r²SCAN+rVV10 run on Ba2CaAs2 (Ibam) finished: bulk modulus B = 36 GPa
DFT-r2SCAN run on CaCu2Ga2 (P4/nmm) finished: ratio of the two largest principal plasma energies (smaller/larger) = 1, solar-weighted absorptance of a planar surface = 25 %, daylight transmittance at a film thickness of 10 nm = 32 %, −ε′/ε″ (633 nm) = 1.08, power reflection coefficient at 633 nm = 75 %, 633 nm reflectivity contrast between light polarizations = 2 points
DFT-r2SCAN run on La2O7Ti2 (C2/m, no. 12) finished: density = 4.44 g/cc, ΔE vs. competing phases = 88 meV per atom, energy of cohesion = 6.93 eV per atom [experiment: La2O7Ti2 (monoclinic layered perovskite, P21): density = 5.78 g/cm³ (theoretical density from unit cell)]
DFT-r2SCAN run on Mn2Te4Zn (Fd-3m, no. 227) finished: V/N = 27.4 A^3/atom
DFT-r2SCAN run on InN4Ta3 (Pm-3m, no. 221) finished: density = 13.23 g/cc, ΔE vs. competing phases = 690 meV per atom, energy of cohesion = 6.13 eV per atom, DOS at E_F = 0.52 per eV per atom
revTPSS run on Co2Ge2Ni (Pmma, no. 51) (remark: the magnetic order is undecided) finished: net magnetization = 0.07 μ_B/atom
the Wannier-Mott model (on r²SCAN's masses and permittivity) run on BeHgSe2 (I-42d, no. 122) finished: exciton binding energy in the hydrogenic Wannier model = 0.0222 eV, a_exc (Wannier-Mott) = 41.3 Å
DFT-r2SCAN run on Na4SnO4 (P-1) finished: bulk modulus B = 54 GPa